Simulation summary

formula & case & theory & remark & result \\
\hline
In-Zn-O in the amorphous phase (In:Zn at. ratio 1:5) & O atom (bonded to 1 In and 3 Zn; 3.73 Å from the defect) at interstitial H (charge +1; as a hydroxyl; nearest metals Zn at 2.3 Å, Zn at 2.4 Å, Zn at 2.4 Å, Zn at 2.5 Å and Zn at 2.9 Å) & HSE06 on r2SCAN geometries & such values missed their lab check; a learned potential made the glass; includes a lasting rearrangement of the glass & ¹⁷O QCC (C_Q) -2.29 MHz \\
amorphous InGaZnO4 & O atom (bonded to 3 In and 1 Zn at 2.04 to 2.20 Å), defect-free, quenched sample 3 & HSE06 on r2SCAN geometries & such values missed their lab check; a learned potential made the glass & ¹⁷O QCC (C_Q) 1.85 MHz \\
amorphous In-Ga oxide (In:Ga = 1:2) & O atom (bonded to 3 Ga; 3.68 Å from the defect) at interstitial H (charge +1; as a hydroxyl; nearest metals Ga at 2.4 Å, Ga at 2.5 Å, In at 2.6 Å, In at 2.9 Å and In at 3.1 Å) & DFT-r2SCAN & such values missed their lab check; a learned potential made the glass & ¹⁷O QCC (C_Q) 5.42 MHz; asymmetry parameter η of the electric field gradient tensor 0.84 \\
amorphous 10:1:1 indium-gallium-zinc oxide & O atom (bonded to 4 In; 3.55 Å from the defect) at an O vacancy (charge +2; the missing O was bonded to 3 In; nearest metals In at 1.7 Å, In at 2.3 Å, In at 2.4 Å, In at 3.1 Å and In at 3.3 Å) & LAK on r2SCAN geometries & such values missed their lab check; a learned potential made the glass; includes a lasting rearrangement of the glass & ¹⁷O QCC (C_Q) 0.65 MHz \\
amorphous 4:1:1 indium-gallium-zinc oxide & O atom (bonded to 2 In and 2 Ga; 3.10 Å from the defect) at interstitial H (charge -1; as a hydroxyl; nearest metals In at 2.4 Å, In at 2.5 Å, In at 2.8 Å, In at 2.9 Å and In at 2.9 Å) & HSE06 on r2SCAN geometries & such values missed their lab check; a learned potential made the glass; it may ionize in a larger cell; metals trap two of the electrons, and in HSE06 such forms are almost never as stable as charge +1; includes a lasting rearrangement of the glass & ¹⁷O QCC (C_Q) -1.75 MHz \\
In-Zn-O in the amorphous phase (In:Zn at. ratio 1:1) & O atom (bonded to 2 In and 2 Zn at 1.98 to 2.11 Å), defect-free, quenched sample 2 & LAK on r2SCAN geometries & such values missed their lab check; a learned potential made the glass & ¹⁷O QCC (C_Q) 2.21 MHz \\
amorphous In₂O₃ (a-In₂O₃) & O atom (bonded to 4 In; 3.98 Å from the defect) at interstitial H (charge +1; as a hydroxyl; nearest metals In at 2.7 Å, In at 2.8 Å, In at 3.1 Å, In at 3.2 Å and In at 3.2 Å) & LAK on r2SCAN geometries & such values missed their lab check; a learned potential made the glass; includes a lasting rearrangement of the glass & ¹⁷O QCC (C_Q) -1.95 MHz \\
amorphous 2:1:1 indium-gallium-zinc oxide & O atom (bonded to 1 In, 2 Ga and 1 Zn; 3.24 Å from the defect) at an O vacancy (charge +2; the missing O was bonded to 3 In and 1 Zn; nearest metals In at 2.1 Å, In at 2.4 Å, Zn at 2.5 Å, In at 2.8 Å and Zn at 3.1 Å) & HSE06 on r2SCAN geometries & such values missed their lab check; a learned potential made the glass; includes a lasting rearrangement of the glass & ¹⁷O QCC (C_Q) -3.90 MHz \\
amorphous In-Zn oxide (In:Zn = 1:3) & O atom (bonded to 2 In and 2 Zn at 1.99 to 2.18 Å) (the higher in coupling of 2 such), defect-free, quenched sample 3 & r2SCAN with semicore states & such values missed their lab check; a learned potential made the glass & ¹⁷O QCC (C_Q) 1.54 MHz \\
amorphous 2:2:1 indium-gallium-zinc oxide & O atom (bonded to 2 In, 1 Ga and 1 Zn at 1.95 to 2.15 Å), defect-free, quenched sample 6 & HSE06 on r2SCAN geometries & such values missed their lab check; a learned potential made the glass & ¹⁷O QCC (C_Q) -2.08 MHz \\
amorphous In-Ga-Zn oxide (In:Ga:Zn = 3:1:2) & O atom (bonded to 3 In and 1 Zn; 3.74 Å from the defect) at an O vacancy holding one H (charge -1; as H on metal; the missing O was bonded to 4 In; nearest metals In at 1.9 Å, In at 2.0 Å, In at 2.3 Å, In at 2.3 Å and Ga at 3.5 Å) & LAK on r2SCAN geometries & such values missed their lab check; a learned potential made the glass; metals trap two of the electrons, and in HSE06 such forms are almost never as stable as charge +1 & ¹⁷O QCC (C_Q) -1.39 MHz \\
amorphous 1:1:4 indium-gallium-zinc oxide & O atom (bonded to 1 In, 1 Ga and 2 Zn; 3.41 Å from the defect) at an O vacancy holding one H (charge +1; as H on metal; the missing O was bonded to 1 In, 1 Ga and 1 Zn; nearest metals In at 1.8 Å, Zn at 2.5 Å, Ga at 2.6 Å, In at 3.2 Å and Zn at 3.4 Å) & DFT-r2SCAN & such values missed their lab check; a learned potential made the glass & ¹⁷O QCC (C_Q) -2.78 MHz; asymmetry parameter η of the electric field gradient tensor 0.42 \\
In-Ga-O in the amorphous phase (In:Ga at. ratio 1:1) & O atom (bonded to 1 In and 2 Ga; 2.56 Å from the defect) at interstitial H (charge -1; as H on metal; nearest metals Ga at 1.6 Å, In at 1.8 Å, Ga at 3.3 Å, In at 3.3 Å and In at 3.5 Å) & DFT-r2SCAN & such values missed their lab check; a learned potential made the glass; usually not the lowest form at this charge; includes a lasting rearrangement of the glass & ¹⁷O QCC (C_Q) 3.78 MHz; asymmetry parameter η of the electric field gradient tensor 0.25 \\
amorphous Ga2O3 & O atom (bonded to 3 Ga at 1.83 to 1.92 Å), defect-free, quenched sample 1 & r2SCAN with semicore states & such values missed their lab check; a learned potential made the glass & ¹⁷O QCC (C_Q) 5.50 MHz \\
amorphous In-Ga-Zn oxide (In:Ga:Zn = 1:1:2) & O atom (bonded to 1 Ga and 2 Zn at 1.80 to 1.93 Å), defect-free, quenched sample 4 & LAK on r2SCAN geometries & such values missed their lab check; a learned potential made the glass & ¹⁷O QCC (C_Q) 4.31 MHz \\
amorphous 5:1:6 indium-gallium-zinc oxide & O atom (bonded to 3 In and 1 Zn; 2.95 Å from the defect) at an O vacancy (charge 0; the missing O was bonded to 1 In and 3 Zn; nearest metals In at 1.5 Å, Zn at 1.8 Å, Zn at 1.9 Å, Zn at 2.6 Å and Zn at 3.0 Å) & LAK on r2SCAN geometries & such values missed their lab check; a learned potential made the glass & ¹⁷O QCC (C_Q) 2.77 MHz \\
amorphous In-Ga-Zn oxide (In:Ga:Zn = 2:1:3) & O atom (bonded to 2 In and 2 Zn; 2.43 Å from the defect) at interstitial H (charge +1; as a hydroxyl; nearest metals Zn at 2.5 Å, In at 2.7 Å, In at 2.7 Å, In at 2.7 Å and Zn at 2.9 Å) & HSE06 on r2SCAN geometries & such values missed their lab check; a learned potential made the glass; includes a lasting rearrangement of the glass & ¹⁷O QCC (C_Q) 3.01 MHz \\
amorphous 5:1:3 indium-gallium-zinc oxide & O atom (bonded to 1 In, 1 Ga and 2 Zn; 2.55 Å from the defect) at an O vacancy holding one H (charge +1; as H on metal; the missing O was bonded to 3 In and 1 Ga; nearest metals Ga at 1.8 Å, In at 2.2 Å, In at 2.3 Å, In at 2.3 Å and In at 3.4 Å) & LAK on r2SCAN geometries & such values missed their lab check; a learned potential made the glass & ¹⁷O QCC (C_Q) 2.58 MHz \\
amorphous 1:4:1 indium-gallium-zinc oxide & O atom (bonded to 1 In and 2 Ga; 1.71 Å from the defect) at an O vacancy holding two H (charge +2; as one H on metal and a hydroxyl; the missing O was bonded to 3 Ga; nearest metals Ga at 1.8 Å, Ga at 2.4 Å, Ga at 2.8 Å, Ga at 2.9 Å and Ga at 3.1 Å) & LAK on r2SCAN geometries & such values missed their lab check; a learned potential made the glass & ¹⁷O QCC (C_Q) -5.33 MHz \\
In-Zn-O in the amorphous phase (In:Zn at. ratio 2:1) & O atom (bonded to 3 In; 2.35 Å from the defect) at interstitial H (charge -1; as a hydroxyl; nearest metals Zn at 2.3 Å, Zn at 2.5 Å, In at 2.7 Å, In at 2.9 Å and In at 2.9 Å) & LAK on r2SCAN geometries & such values missed their lab check; a learned potential made the glass; it may ionize in a larger cell; metals trap two of the electrons, and in HSE06 such forms are almost never as stable as charge +1; includes a lasting rearrangement of the glass & ¹⁷O QCC (C_Q) 2.94 MHz \\
amorphous 3:2:1 indium-gallium-zinc oxide & O atom (bonded to 2 In and 1 Zn; 3.55 Å from the defect) at interstitial H (charge -1; as a hydroxyl; nearest metals Ga at 2.4 Å, Zn at 2.6 Å, In at 2.7 Å, Ga at 2.8 Å and In at 2.9 Å) & DFT-r2SCAN & such values missed their lab check; a learned potential made the glass; it may ionize in a larger cell; metals trap two of the electrons, and in HSE06 such forms are almost never as stable as charge +1 & ¹⁷O QCC (C_Q) 5.62 MHz; asymmetry parameter η of the electric field gradient tensor 0.54 \\
amorphous 1:3:2 indium-gallium-zinc oxide & O atom (bonded to 1 In, 2 Ga and 1 Zn at 1.89 to 2.30 Å), defect-free, quenched sample 7 & r2SCAN with semicore states & such values missed their lab check; a learned potential made the glass; the sign means little, as η is near 1 & ¹⁷O QCC (C_Q) -1.69 MHz \\
amorphous 1:2:1 indium-gallium-zinc oxide & O atom (bonded to 2 In and 1 Ga; 3.05 Å from the defect) at interstitial H (charge -1; as a hydroxyl; nearest metals In at 2.5 Å, In at 2.6 Å, In at 2.6 Å, Ga at 2.9 Å and In at 3.0 Å) & LAK on r2SCAN geometries & such values missed their lab check; a learned potential made the glass; it may ionize in a larger cell; metals trap two of the electrons, and in HSE06 such forms are almost never as stable as charge +1; includes a lasting rearrangement of the glass; the sign means little, as η is near 1 & ¹⁷O QCC (C_Q) -2.94 MHz \\
amorphous In-Ga oxide (In:Ga = 3:1) & O atom (bonded to 2 In and 2 Ga; 3.86 Å from the defect) at an O vacancy holding two H (charge 0; as two H on metals; the missing O was bonded to 3 In; nearest metals In at 1.9 Å, In at 2.1 Å, In at 2.1 Å, In at 3.7 Å and In at 3.7 Å) & LAK on r2SCAN geometries & such values missed their lab check; a learned potential made the glass; the sign means little, as η is near 1 & ¹⁷O QCC (C_Q) -2.80 MHz \\
amorphous 3:1:1 indium-gallium-zinc oxide & O atom (bonded to 4 In; 3.12 Å from the defect) at interstitial H (charge -1; as a hydroxyl; nearest metals In at 2.5 Å, Zn at 2.7 Å, In at 2.7 Å, In at 2.8 Å and Zn at 3.1 Å) & LAK on r2SCAN geometries & such values missed their lab check; a learned potential made the glass; it may ionize in a larger cell; metals trap two of the electrons, and in HSE06 such forms are almost never as stable as charge +1 & ¹⁷O QCC (C_Q) 2.88 MHz \\
amorphous Ga-Zn oxide (Ga:Zn = 1:5) & O atom (bonded to 1 Ga and 3 Zn; 2.84 Å from the defect) at an O vacancy holding two H (charge 0; as two H on metals; the missing O was bonded to 2 Ga and 1 Zn; nearest metals Ga at 1.7 Å, Zn at 1.9 Å, Ga at 2.9 Å, Zn at 3.4 Å and Zn at 3.6 Å) & HSE06 on r2SCAN geometries & such values missed their lab check; a learned potential made the glass; includes a lasting rearrangement of the glass & ¹⁷O QCC (C_Q) 2.86 MHz \\
In-Zn-O in the amorphous phase (In:Zn at. ratio 1:2) & O atom (bonded to 2 In and 2 Zn; 3.66 Å from the defect) at interstitial H (charge +1; as a hydroxyl; nearest metals Zn at 2.5 Å, Zn at 2.5 Å, In at 2.7 Å, In at 2.9 Å and Zn at 3.1 Å) & HSE06 on r2SCAN geometries & such values missed their lab check; a learned potential made the glass; includes a lasting rearrangement of the glass; the sign means little, as η is near 1 & ¹⁷O QCC (C_Q) 1.94 MHz \\
amorphous 1:3:6 indium-gallium-zinc oxide & O atom (bonded to 1 In, 1 Ga and 2 Zn at 1.93 to 2.15 Å), defect-free, quenched sample 4 & DFT-r2SCAN & such values missed their lab check; a learned potential made the glass & ¹⁷O QCC (C_Q) -2.88 MHz; asymmetry parameter η of the electric field gradient tensor 0.28 \\